Computed values

an adlayer of SiCl on Si/Ti-terminated Ti5Si3(0001), 1.44 nm² cell by RPBE//rev-vdW-DF2 (remark: not checked against measurements; at best metastable in rev-vdW-DF2; the program warned about an electronic state) -> adlayer formation energy per adsorbate at 5.6 nm⁻², from SiH4(g), HCl(g) and H2(g) -0.95 eV